LDA gives a nanosheet of MoVS4 (molybdenum vanadium sulfide) (Cm) (thickness of 2 layers) a mean density of states in a window of roughly ±0.2 eV centred on E_F of 0.536 states/eV per atom.
TASK gives the WC-type hafnium monosulfide (11-20) surface (P-6m2) (d_slab = 8.4 Å) a mean density of states in a window of roughly ±0.2 eV centred on E_F of 0.414 states/eV per atom.
HISS gives the (10-11) surface plane of Ni-Cu-Sn compound Ni2CuSn4 (R-3m) (d_slab = 3.6 Å) a mean density of states in a window of roughly ±0.2 eV centred on E_F of 0.449 states/eV per atom.
HSE06 gives NbTi2C3 (P-3m1) a mean density of states in a window of roughly ±0.2 eV centred on E_F of 0.212 states/eV per atom.
PBEsol gives the (010) surface plane of Y-Sc-Hf compound YSc4Hf (Amm2) (d_slab = 9.8 Å) a mean density of states in a window of roughly ±0.2 eV centred on E_F of 1.614 states/eV per atom.
HSE12s predicts that Fe3Pt4Ni2 (C2/m) has a mean density of states in a window of roughly ±0.2 eV centred on E_F of 0.292 states/eV per atom, a spin polarization near the Fermi level of -19.86 % and a maximum site-projected spin moment of 3.832 μB.
HSE06 predicts that the (010) surface plane of Fe5As (iron arsenide) (Cmmm) (d_slab = 17.8 Å) has a mean density of states in a window of roughly ±0.2 eV centred on E_F of 0.362 states/eV per atom, a spin polarization near the Fermi level of -19.26 % and a maximum site-projected spin moment of 3.268 μB.
HSE06 gives the (0001) surface of Mg3YSc3 (P63/m) (13.1 Å film) a mean density of states in a window of roughly ±0.2 eV centred on E_F of 1.244 states/eV per atom.
r2SCAN gives the (10-10) surface of ZrTiSn (P-62m) (6.4 Å film) a mean density of states in a window of roughly ±0.2 eV centred on E_F of 1.630 states/eV per atom.
optB88-vdW predicts that the V3AsN (110) surface (Cmcm) (d_slab = 11.7 Å) (remark: doubtful: the cells may differ in a second way, such as a distortion that only some of them made, so their differences needn't come from the stated change) has a mean density of states in a window of roughly ±0.2 eV centred on E_F of 0.744 states/eV per atom.
r2SCAN predicts that the (11-20) surface of Zr2GaC (P63/mmc) (8.2 Å film) has a mean density of states in a window of roughly ±0.2 eV centred on E_F of 0.656 states/eV per atom.
mBEEF gives the (110) surface plane of La-Sc-Al compound LaSc2Al3 (P4/mmm) (d_slab = 4.9 Å) a mean density of states in a window of roughly ±0.2 eV centred on E_F of 0.648 states/eV per atom.